DFT results

Task: estimate the rev-vdW-DF2 result for CH$_{3}$CH$_{2}$OH* → CH$_{3}$CHOH* + H* on Cp-precovered Mo(110) (2.3 Cp/nm²) (1.75 nm² surface supercell) (remark: this method missed its lab check on clean surfaces' barriers; any barrier to entering the layer is left out).
Answer: saddle-point energy with respect to the gaseous reactant 0.02 eV

Q: What does r²SCAN give for interstitial Pd in HfSiO4 [I41/amd] (remark: this charge state isn't settled)?
A: The Q$_{Bader}$(Pd), q = +2 is 0.79 e.

Task: estimate the r²SCAN result for Sc on Hf's site next to Sc on Hf's site in HfZrO4 [Pc] (polar orthorhombic phase, Hf and Zr in alternate (001) planes, charge 0) (remark: such values missed their lab check, which had only other elements).
Answer: Zr 3d initial-state CLS (binding-energy scale, perfect-crystal reference) of one atom at a distance of 2.9 Å from the defect centre -0.17 eV and Zr 3d initial-state CLS (binding-energy scale, perfect-crystal reference) of one atom at a distance of 3.2 Å from the defect centre 0.18 eV

Q: What does HSE06 (partly with r2SCAN force constants) + T-matrix and Boltzmann transport give for N in an interstitial position (N$_{i}$) in α-Al$_{2}$O$_{3}$ (q = +3, w/o free-carrier scattering, directional avg.) (remark: the same calculation in r2SCAN missed its lab check on dopants that give free carriers; the defect's scattering is probably a little low)?
A: The defect concentration at which κ$_{latt}$(300 K) is 10% below its defect-free value is 2.3e+19 cm^-3 and the defect concentration at which κ$_{latt}$(300 K) is 50% below its defect-free value is 3.8e+20 cm^-3.

Q: What does PBEsol ΔSCF on r2SCAN+rVV10 geometries give for a C atom (in C12H30N4W; bonded to 3 H and N; one of 4 alike) of reacted W(NtBu)2(NMe2)2 (split into C10H24N3W (on N and Ta) and C2H6N (on Ta)) on bare cubic TaN(100), distorted (coverage 0.65 per nm²) (remark: its lab check passed, but had no case like this; the thin slab distorts; the surface is metastable, as it has a lower form; the slab is probably too thin, so it may be 0.4 eV off; other products may be lower)?
A: The E$_{B}$(C 1s) (E$_{F}$ = 0, calibrated to one experimental line) is 285.73 eV.

Task: estimate the r2SCAN+rVV10 in VASP result for a single Cu adatom on Al(111) with Ti in a quarter of its top layer (remark: not checked against measurements; the adatom is metastable, as it's lower once it enters or rearranges the surface; the added element's arrangement is assumed).
Answer: hopping diffusion barrier E$_{hop}$ along the lowest-barrier direction 0.182 eV

Q: What does HSE06 give for Li at the Zn position paired with N at the O position (Li$_{Zn}$–N$_{O}$) in monoclinic InGaZnO$_{4}$ [P2/m] (ordered-cation cell, O site, neighbours 2 Ga + 2 Zn, d$_{avg}$ = 2.03 Å, M = 1 μB (q = +3), M = 2 μB (q = +2), metastable at q = +3) (remark: it has rearranged away from the named sites; one charge is never the lowest (negative U); one charge would lose its carrier to a band; from an extrapolated curve; such values missed their lab check)?
A: The relaxation energy in charge state +3, from the equilibrium geometry of charge state +2 is 1.28 eV and the electron–phonon coupling strength (Huang–Rhys factor) in charge state +3, from the geometry of charge state +2 is 39.

Task: estimate the optB88-vdW//rev-vdW-DF2 result for Ru(chd)(CO)$_{3}$* → Ru(CO)$_{3}$* + chd* on Ru(10-15) (chd: 1,3-cyclohexadiene) (remark: this method puts whole depositions too far uphill).
Answer: ΔE$_{rxn}$ (species adsorbed separately) -1.31 eV

Task: estimate the ωB97X-D3(BJ) result for the gas-phase protolysis Ni(Me-amd)2 + N2H4 → Ni(Me-amd)(NH2NH) + HMe-amd (HMe-amd: N,N'-dimethylacetamidine, Me-amd: N,N'-dimethylacetamidinate).
Answer: newly formed Ni–N bond distance in product 1 1.84 angstrom, Ni–N Mayer bond order in the first product (new bond) 1.43, q_Ni (Hirshfeld, product 1) 0.14 e, new H–N bond length in the second product 1.00 angstrom and second-product Mayer bond order for the newly created H–N bond 0.97

Task: estimate the r2SCAN+rVV10 result for the etch step H(g) → H (on the site's own Si), with the surface's N-Si parted (the first reaction of H• near the Si-N back bond (to *NH) of (*N)2(*NH)SiF) on β-Si3N4(0001) with 6.0 F and 6.0 NH per nm² (1.50 nm² cell) (remark: the saddle may be that of another motion; so low a frequency is only rough).
Answer: transition-state imaginary frequency ν‡ (lower limit) 116 1/cm

Q: What does harmonic transition-state theory on r2SCAN+rVV10//rev-vdW-DF2 give for the reaction Ni(iPr-dad)2* → Ni(iPr-dad)* + iPr-dad* on Al-terminated Ni2Al3(10-11) (iPr-dad: 1,4-diisopropyl-1,4-diazabutadiene) (remark: the same calculation in rev-vdW-DF2 missed its lab check on barriers; the surface itself rearranges; may include the slab's own magnetism; the path may rise further; only an estimate, as no saddle converged)?
A: The log10(k$_{rev}$/s⁻¹) at 300 °C, per site at unit coverages is -32.0.

Task: estimate the r2SCAN+rVV10 result for an isolated W adatom on Ta(110) with 0.25 ML of W substituted into the surface layer (remark: this method missed its lab check on metal adatoms; the added element's arrangement is assumed).
Answer: E$_{ad}$, free-atom reference (negative for exothermic adsorption) -6.861 eV

Q: What does HSE06 give for F on C's site next to vanadium (V, which isn't a vacancy) on Si's site in 4H-SiC [P63mc] (4H polytype, charge +2, spin 1, on the hexagonal site of C and the quasi-cubic site of Si, about C1 symmetry, nucleus: Si with 4 C at 1.85 to 1.91 Å, 3.1 Å from the atom with the most spin, mean of 2 alike) (remark: the isotropic part lacks core polarization)?
A: The smallest-magnitude principal value of the ²⁹Si hyperfine tensor is -11.9 MHz, the ²⁹Si principal hyperfine coupling constant (intermediate in magnitude) is -12.2 MHz and the ²⁹Si principal hyperfine coupling constant of largest magnitude is -14.7 MHz.

Q: What does RPBE//r2SCAN+rVV10 give for the etch step *Ru + *F → RuF(g) (the Ru is an adatom, and takes F from the terrace) on RuAl(110) with 1.0 F per nm² on its terrace (1.00 nm² cell) (remark: not checked against measurements; its electronic state is in doubt; r2SCAN+rVV10's magnetism here may be an artefact; the open-shell product is less sure)?
A: The E$_{a}$,overall (largest rise from any state to a later one, incl. desorption) is 4.87 eV.

Q: What does ωB97M-V/SMD//B3LYP-D4 with no outer waters give for aqueous [CeF5(OH)]²⁻ (octahedral, singlet)?
A: The lowest Wiberg index of any cerium–fluorine bond is 0.73, the maximum Ce–F Wiberg bond index is 0.75 and the Wiberg index W_Ce–OH is 0.90.

Q: What does RPBE//rev-vdW-DF2 give for the reaction Mo(N(CH3)2)4* → Mo(CH3NCH2)(N(CH3)2)3* + H* on Si-terminated tetragonal MoSi2(112) precovered with 3.6 N(CH3)2 per nm² (1.65 nm² surface supercell) (remark: the reactant is unbound in this method, so this means little)?
A: The E$_{TS}$ − E$_{IS}$, with the adsorbed reactant as initial state is 1.98 eV.